DFT results

Ta₅Nb intermetallic in No. 123 / HSE12+SOC / calculated band gap: 0.00 eV
SnGe4C in I-4m2, -0.75% biaxial strain in the (001) plane / r2SCAN meta-GGA / strain normal to the (001) plane: 0.603 %
MgZnS2 in I-42d, at 2 GPa / r2SCAN+D3(BJ) / mean electronic relative permittivity: 4.518 / long-wavelength refractive index (mean over directions): 2.126 / birefringence (extraordinary less ordinary index): 0.015
Pb2MgSnTe4 in P4mm, on the lattice of Pb2CdSnTe4 / PET-OMat-S (machine-learned potential) / lowest optical phonon at the zone centre (negative if imaginary): -63.75 cm⁻¹
Pd5GeSi4 in P4/mmm, on the lattice of Ru5GeSi4 / TM (remark: doubtful) / density of states within about 0.2 eV of the Fermi level: 0.301 states/eV per atom
FeCoB in Ima2 / SCAN (remark: doubtful: it includes the strain energy of another functional's geometry) / energy of mixing from Fe2B and Co2B in the I4/mcm structure: -24.48 meV/atom
SiGe₄C in No. 156 / DFT-LDA / volume: 18.5 Å³/atom
CaPdGa2Si in Imm2 / HSE12+SOC / calculated band gap: 0.00 eV
Y3CuAl3Sn2 in P-62m / optB88-vdW / volume: 22.0 Å³/atom
Mn₂FeNi intermetallic in No. 25 / GGA-PBEsol (remark: without LO-TO splitting) / top optical phonon: 335 cm-1
MgAg₂Zn₃ intermetallic in No. 191 / mBEEF / volume: 17.2 Å³/atom
HgGa₂S₂Se₂ in No. 5, shear strain of +3% between the [100] and [010] directions / r2SCAN meta-GGA / calculated band gap: 1.62 eV
Na4HClBr2 in P2/m / SevenNet-0 (machine-learned potential) (remark: without LO-TO splitting) / top optical phonon: 598 cm-1
BaPtWO6 in P312 / PET-OMat-S (machine-learned potential) / volume: 16.0 Å³/atom
LaSrMgIn intermetallic in No. 216 / HSE06 hybrid DFT / density of states within about 0.2 eV of the Fermi level: 0.515 states/eV per atom / mean Fermi velocity: 4.037 10⁵ m/s
BeZnTe₂ (beryllium zinc telluride) in No. 160, biaxial ε_∥ = +1.2%, (0001) plane / r2SCAN meta-GGA / energy relative to the unstrained cell: 2.585 meV/atom / mean in-plane stress, positive in tension: 1.544 GPa
Cs₂Sn₂Te₅S in No. 1 / GGA-PBEsol (remark: doubtful) / static permittivity: 17.0
Sc₂AsSe in No. 166 / LAK / volume: 21.2 Å³/atom
1T-HfSe₂ in No. 164, at a pressure of 2 GPa / r2SCAN+D3(BJ) / volume: 23.8 Å³/atom
In2PSb in Pmn21 / vdW-DF3-opt2 / energy of formation: -0.08 eV/atom
AgIn₂ intermetallic in No. 225, lattice parameters set to CuIn₂ values / r2SCAN meta-GGA / lowest optical phonon at the zone centre (negative if imaginary): 140.9 cm⁻¹
Ba3Cd3SbAs2H3 in R3 / HSEsol / volume: 23.2 Å³/atom
chalcopyrite-type CuPN₂ / r2SCANh / calculated band gap: 3.03 eV
Cd5SSe4 in I-4m2 / GGA-PBEsol (remark: without LO-TO splitting) / top optical phonon: 259 cm-1
Nb2AuC in R-3m, +1.5% biaxial strain in the (10-10) plane / MACE-MPA-0 (machine-learned potential) / volume: 15.4 Å³/atom
PdAgC₂ (palladium silver carbide) in No. 194 / MS1 / density of states within about 0.2 eV of the Fermi level: 0.423 states/eV per atom
YMoSi (yttrium molybdenum silicide) in No. 129 / GGA-PBEsol (remark: without LO-TO splitting) / top optical phonon: 347 cm-1
CaYPtGa in Amm2 / HSE06 hybrid DFT / bulk modulus: 63 GPa
Cs₃NaMoWO₈ in No. 156, biaxial ε_∥ = +0.5%, (0001) plane / PET-MAD-S 1.6 (machine-learned potential) / volume: 20.7 Å³/atom
CdSn3Se4 in P4/mmm / HSE06 hybrid DFT / energy of formation: -0.43 eV/atom
Ti2WSi6 in C222 / GGA-PBEsol / volume: 13.6 Å³/atom
AgCu intermetallic in No. 51 / PET-OMAD-S (machine-learned potential) / energy of formation: 0.10 eV/atom